DFT results

α-cristobalite SiO₂(101) at a single-silanol coverage of 4.9 groups/nm², etch step (*CH2)(*O)2SiF + HF(g) + NH3(g) → (*CH2)(*O)SiF2 + *OH + NH3(g) (HF breaking the Si-O back bond, with NH3 as the proton's relay; CH2 in place of one of the site's O neighbours), 1.63 nm² cell | HSE06-D3(BJ)//r2SCAN+rVV10 with a ωB97M-V cluster correction (remark: not checked against measurements) | reaction energy ΔE_r (free reactants → free products) 0.22 eV | reaction energy before product desorption (relative to isolated reactants) -0.36 eV
CH₃NC adsorbed on CsCl-type RuSi(110) with Ru/Si termination | optB88-vdW//rev-vdW-DF2 (remark: the same calculation in rev-vdW-DF2 missed its lab check) | ΔE_form with CH₄, NH₃ and H₂ gases as the energy reference 2.49 eV
a-InGaZnO₄ (low density, 5.24 g/cc), O atom (bonded to 2 In and 1 Zn; 2.81 Å from the defect) at an O vacancy (charge +2; the missing O was bonded to 3 In and 1 Zn; nearest metals In at 2.4 Å, In at 2.6 Å, Zn at 2.8 Å, In at 3.2 Å and Zn at 3.3 Å) | HSE06 on r2SCAN geometries (remark: such values missed their lab check; a learned potential made the glass; includes a lasting rearrangement of the glass) | oxygen-17 quadrupolar coupling C_Q 5.29 MHz
CH₂F₂ adsorption complex on OH-covered amorphous HfO₂, with 6.7 OH groups/nm², coverage 0.84 per nm², intact | rev-vdW-DF2//r2SCAN+rVV10 (remark: not checked against measurements; one small patch, and a learned potential made the glass) | adsorption energy, negative when adsorption is favourable -0.48 eV
alpha-Al2O3 (R-3c), vacancy of Al, charge +3, spin 2, about C1 symmetry, nucleus: O with 3 Al at 1.84 to 1.94 Å, 2.73 Å from the atom with the most spin | r2SCAN on HSE06 geometries (remark: a lower, rearranged state exists; the state is in doubt; the ground state is unsure; in a test radical the isotropic part was over 25% off the all-electron value) | isotropic ¹⁷O hyperfine constant A_iso -21.1 MHz | ¹⁷O dipolar hyperfine coupling T (A∥ = a_iso + 2T) -25.3 MHz
gas-phase reaction SiMe(NMe2)3 → Si(NMe2)3 + Me | ωB97M-V//PBE0-D3(BJ) | enthalpy of bond dissociation at 298 K 397.6 kJ mol⁻¹ | Gibbs free energy of reaction at 298 K and 1 bar 345 kJ mol⁻¹ | Gibbs free energy of reaction at 500 K and 1 bar 309 kJ mol⁻¹ | Gibbs free energy of reaction at 700 K and 1 bar 273 kJ mol⁻¹
diamond cubic elemental silicon (Fd3̄m, no. 227), interstitial Ta (Taᵢ), net spin 2 μB at charge +1 and 1 μB at charge 0 | DFT-r2SCAN (remark: the spin is unsure) | ΔQ (+1/0) 1.02 amu^½ Å | largest shift in atomic position between the relaxed +1 and 0 charge states 0.07 Å
single adatom of Ru at a step of type A (square microfacet) on Ru(0001), its edge row having Ta in every third site | transition-state theory on r2SCAN+rVV10 with PBEsol's prefactor (remark: this method missed its lab check on barriers; the program warned about an electronic state; the slab's magnetism may be an artefact; the added element's arrangement is assumed) | per-path rate constant for adatom hopping on the terrace at 25 °C 24000 s⁻¹ | per-path rate constant for adatom hopping on the terrace at 100 °C 1.1e+06 s⁻¹ | per-path rate constant for adatom hopping on the terrace at 250 °C 7.7e+07 s⁻¹ | per-path rate constant for adatom hopping on the terrace at 400 °C 8.4e+08 s⁻¹